Computed values

DFT-r2SCAN run on amorphous InGaZnO4 (cooled at 270 K/ps), O atom (bonded to 1 In and 2 Ga; 2.51 Å from the defect) at an O vacancy holding one H (charge -1; as H on metal; the missing O was bonded to 2 In, 1 Ga and 1 Zn; nearest metals Zn at 1.8 Å, In at 1.8 Å, Ga at 1.9 Å, In at 2.7 Å and Ga at 3.3 Å) (remark: such values missed their lab check; a learned potential made the glass; it may ionize in a larger cell; metals trap two of the electrons, and in HSE06 such forms are almost never as stable as charge +1; includes a lasting rearrangement of the glass; the sign means little, as η is near 1) finished: oxygen-17 quadrupolar coupling C_Q = -4.73 MHz, asymmetry parameter of the nuclear quadrupole interaction = 0.99
ωB97M-V//r²SCAN+rVV10 run on SiOCH, modeled as methylated amorphous SiO2 with 2.8 Si-CH3 and 1.4 OH per nm², reaction [C4H12NSi]* + Ru(C6H6)(chd) → [C4H12NSi]Ru(C6H6)* + chd (Ru(C6H6)(chd) = (benzene)(1,3-cyclohexadiene)ruthenium) at a full inhibitor layer of bis(dimethylamino)dimethylsilane (bound by SiMe2(NMe2)2 + H* → SiC4H12N* + C2H7N; 0.7 per nm²), A = 1.45 nm² per cell (remark: not checked against measurements; one patch of a glass that a learned potential made; the slab may have a lower form) finished: overall energy change of reaction from isolated reactants to isolated products = 2.01 eV
DFT-HSE06 run on diamond cubic Si (Fd-3m), Te on Si's site next to a vacancy of Si, net spin 1 μB at charge -1 and 0 μB at charge -2 (remark: it has rearranged away from the named sites; such values missed their lab check) finished: Franck–Condon relaxation energy in charge state -1 after a vertical transition from charge state -2 = 0.32 eV, Franck–Condon relaxation energy in charge state -2 after a vertical transition from charge state -1 = 0.27 eV